compound & case & theory & remark & C_Q (e²qQ/h) of ¹⁷O [MHz] & quadrupolar asymmetry \\
\hline
amorphous In-Ga-Zn-O (In:Ga:Zn = 10:1:1) & O atom (bonded to 3 In; to 4 In without the defect; 1.80 Å from the defect) at interstitial H (charge -1; as a hydroxyl; nearest metals In at 2.6 Å, In at 2.6 Å, In at 2.8 Å, In at 2.9 Å and Zn at 2.9 Å) & DFT-r2SCAN & such values missed their lab check; a learned potential made the glass; metals trap two of the electrons, and in HSE06 such forms are almost never as stable as charge +1; includes a lasting rearrangement of the glass & 3.22 & 0.62 \\
amorphous ternary oxide containing indium and zinc in a mole ratio of 5 to 1 & O atom (bonded to 1 In and 3 Zn at 1.96 to 2.03 Å), pristine, quenched model 6 & DFT-r2SCAN & such values missed their lab check; a learned potential made the glass & 2.84 & 0.69 \\